First-principles data

## ScCu$_{4}$In (F-43m)
LDA results
magnetic moment per atom: 0.00 μB/atom